When a surface Hf atom (bonded to 6 O, and to O of the adsorbate; 1.5 Å below the adsorbate-free surface's top heavy atom) beside intact adsorbed AlMe2(OiPr) on HfO2(-111) (monoclinic, hydroxylated, 2.3 terminal OH nm⁻² + 2.3 bridging OH nm⁻²) (coverage 0.76 per nm²) is calculated with r2SCAN+rVV10, the shortest bond length Hf-O is 2.04 Å, the longest bond length Hf-O is 2.24 Å and the bond length Hf-O (to the adsorbate) is 2.15 Å.